At the PET-MAD-S 1.6 (machine-learned potential) level, the (1 0 0) ordered W0.5Mo0.5 surface (Cmmm, orthorhombic) (thickness t = 6.3 Å) shows a surface energy σ of 3.8 J/m^2.
According to PET-MAD-S 1.6 (machine-learned potential), the (1 1 0) TiVCN surface (P4/mmm, tetragonal) (thickness t = 6.2 Å) has a surface energy σ of 1.4 J/m^2.
According to AM05, the (1 0 0) monoclinic WP2 surface (thickness t = 11.1 Å) (remark: doubtful: it includes the strain energy of another functional's geometry) has a surface energy σ of 1.8 J/m^2.
At the PET-OMat-S (machine-learned potential) level, the (1 0 0) TiMo surface (Cmmm, orthorhombic) (thickness t = 9.5 Å) shows a surface energy σ of 2.3 J/m^2.
At the PET-MAD-S 1.6 (machine-learned potential) level, the (11-20) In2NAs surface (P3m1, trigonal) (thickness t = 5.8 Å) shows a surface energy σ of 0.5 J/m^2.
At the PET-OMat-S (machine-learned potential) level, the (1 0 0) ordered Ge0.5SiSn0.5C surface (Imm2, orthorhombic) (thickness t = 7.8 Å) shows a surface energy σ of 1.5 J/m^2.
At the PET-OMat-S (machine-learned potential) level, the (1 1 0) SrB6 surface (Pm-3m, cubic) (thickness t = 11.8 Å) shows a surface energy σ of 2.6 J/m^2.
According to GGA-PBE, the (001) surface of C49 HfSi2 (Cmcm) (9.1 Å film) (remark: doubtful: it includes the strain energy of another functional's geometry) has a surface energy σ of 1.5 J/m^2.
According to GGA-PBEsol, the (11-20) surface of Ba2PCl (R-3m) (6.8 Å film) (remark: doubtful: it includes the strain energy of another functional's geometry) has a surface energy σ of 0.7 J/m^2.
At the r²SCAN level, the (1 1 0) ordered Sc0.8Al0.2N surface (I4/mmm, tetragonal) (thickness t = 8.8 Å) (remark: doubtful: it includes the strain energy of another functional's geometry) shows a surface energy σ of 1.2 J/m^2.
According to GGA-PBE, the (110) surface of B2 TiRu (Pm-3m) (10.9 Å film) has a surface energy σ of 2.6 J/m^2.
According to PET-OMAD-S (machine-learned potential), the (1 0 1) Sr2Cu6P5 surface (I4/mmm, tetragonal) (thickness t = 12.2 Å) has a surface energy σ of 0.9 J/m^2.